Simulation summary

Tl3Br2Cl in Immm by r²SCAN+rVV10 -> volume 34.7 Å³ per atom
Li4BiMnO6 in C2 by r²SCAN+U -> volume 9.8 Å³ per atom
Sc4Nb2N3S3 in C2/c by r²SCAN -> volume 13.9 Å³ per atom
LiSr2CeSe4 in P2/m by r²SCAN+rVV10 -> volume 28.0 Å³ per atom
CsSrH2F in P4/mmm by r²SCAN -> volume 22.4 Å³ per atom
Y3Mg3PtCuAl in P-6 by r²SCAN -> volume 22.2 Å³ per atom
Cs2NaSbS4 in Fddd by r²SCAN+rVV10 -> volume 34.2 Å³ per atom
Ba3Bi2 in I-42d by r²SCAN+rVV10 -> volume 45.3 Å³ per atom
Rb4K2Fe2O5 in C2/m by r²SCAN+U -> volume 21.4 Å³ per atom
YbAs2O6 in P-31m by r²SCAN -> volume 11.6 Å³ per atom
InZrTe2 in P-3m1 by r²SCAN+rVV10 -> volume 29.6 Å³ per atom
ZnSnO3 in R-3c by r²SCAN -> volume 11.4 Å³ per atom